DFT results

We ran rev-vdW-DF2 on O3/Ru(0001) precovered with dmpd at a density of 1.3 nm⁻² (1.59 nm² cell, dmpd: 2,4-dimethylpentadienyl) (remark: includes a transfer of charge that depends on the cell, and is probably overstated; an adsorbed state may be short-lived; only a state on top of the layer, and a chemisorbed one may have been missed; it may split as it lands) and found that its sum of net atomic Bader charges over the adsorbate is -0.54 e, its adsorption-induced work function shift Δφ is 0.96 eV and its largest harmonic frequency of the adsorbed species is 1009 1/cm.
When CCF adsorbed on Ir(100) is calculated with rev-vdW-DF2, the sum of net atomic Bader charges over the adsorbate is -0.50 e, the Δφ on adsorption at 1.19 nm² per adsorbate is 0.07 eV and the largest harmonic frequency of the adsorbed species is 1235 1/cm.
We ran rev-vdW-DF2 on HCOOH adsorbed on the (321) face of molybdenum with an existing adlayer of 1.8 acac/nm² (1.67 nm² cell, acac: acetylacetonate) (remark: the layer has a lower arrangement that the search missed) and found that its sum of net atomic Bader charges over the adsorbate is -0.84 e, its adsorption-induced work function shift Δφ is 0.08 eV and its largest harmonic frequency of the adsorbed species is 3446 1/cm.
We ran rev-vdW-DF2 on CHCHCCHCHCHCC/Rh(100) and found that its sum of net atomic Bader charges over the adsorbate is -0.88 e, its Δφ on adsorption at 1.16 nm² per adsorbate is -0.73 eV and its largest harmonic frequency of the adsorbed species is 3044 1/cm.
We ran rev-vdW-DF2 on CH3 adsorbed on Si-terminated tetragonal WSi2(112) precovered with 14.5 Si per nm² (1.24 nm² cell) (remark: the surface itself rearranges; an adsorbed state may be short-lived; the search may have missed a lower arrangement of the layer) and found that its sum of net atomic Bader charges over the adsorbate is -0.63 e, its adsorption-induced work function shift Δφ is -0.16 eV and its largest harmonic frequency of the adsorbed species is 3028 1/cm.